Simulation summary

Compound	Case	Functional	Remark	Result
O vacancy with added H and F near the interface of amorphous Al2O3 on amorphous InGaZnO4	0.4 Å into the a-Al2O3 from interface 2	TASK	one site in one model; includes a wider rearrangement of the stack; the same calculation in HSE06 missed its lab check	thermodynamic charge-state transition energy (+2/0) measured from the valence band top of amorphous InGaZnO4 1.94 eV
oxygen vacancy with 2 neighboring O replaced by 2 N near the interface between amorphous SiO2 and amorphous InGaZnO4 (model 2)	2.3 Å into the a-InGaZnO4 from interface 1	HISS	one site in one model; a metastable level in HSE06; the defect moves or rebonds away from this site; includes a wider rearrangement of the stack; an unsure charge correction; its depth differs with its charge; the same calculation in HSE06 missed its lab check	thermodynamic charge-state transition energy (+2/+1) measured from the valence band top of amorphous InGaZnO4 1.91 eV